{"compound": "monoclinic RhZr₂Ge₂", "space_group": "C2/m", "method": "r²SCAN", "reflectance (λ = 450 nm) [%]": 46, "reflectance (λ = 550 nm) [%]": 51, "reflectance (λ = 633 nm) [%]": 53, "reflectance (λ = 650 nm) [%]": 53}
{"compound": "trigonal Y₂CaTe₃", "space_group": "P-3m1", "method": "r2SCAN+rVV10", "reflectance (λ = 450 nm) [%]": 14, "reflectance (λ = 550 nm) [%]": 15, "reflectance (λ = 633 nm) [%]": 25, "reflectance (λ = 650 nm) [%]": 29}
{"compound": "HfTi3C4", "space_group": "Pm-3m", "method": "r²SCAN", "reflectance (λ = 450 nm) [%]": 45, "reflectance (λ = 550 nm) [%]": 46, "reflectance (λ = 633 nm) [%]": 47, "reflectance (λ = 650 nm) [%]": 47}
{"compound": "LaMgCoGa2", "space_group": "P4/mmm", "method": "r²SCAN", "reflectance (λ = 450 nm) [%]": 49, "reflectance (λ = 550 nm) [%]": 50, "reflectance (λ = 633 nm) [%]": 50, "reflectance (λ = 650 nm) [%]": 50}
{"compound": "tetragonal Ni₆GeSb", "space_group": "P4/mmm", "method": "r²SCAN", "reflectance (λ = 450 nm) [%]": 53, "reflectance (λ = 550 nm) [%]": 63, "reflectance (λ = 633 nm) [%]": 68, "reflectance (λ = 650 nm) [%]": 69}
{"compound": "monoclinic Bi₂Pd₅Sb₂", "space_group": "C2/m", "method": "r²SCAN", "reflectance (λ = 450 nm) [%]": 56, "reflectance (λ = 550 nm) [%]": 60, "reflectance (λ = 633 nm) [%]": 63, "reflectance (λ = 650 nm) [%]": 63}
{"compound": "orthorhombic ZnNi₈Si₂", "space_group": "Immm", "method": "r²SCAN", "reflectance (λ = 450 nm) [%]": 54, "reflectance (λ = 550 nm) [%]": 63, "reflectance (λ = 633 nm) [%]": 67, "reflectance (λ = 650 nm) [%]": 67}
{"compound": "Zr2Pt2In", "space_group": "P4/mbm", "method": "r²SCAN", "reflectance (λ = 450 nm) [%]": 51, "reflectance (λ = 550 nm) [%]": 53, "reflectance (λ = 633 nm) [%]": 52, "reflectance (λ = 650 nm) [%]": 52}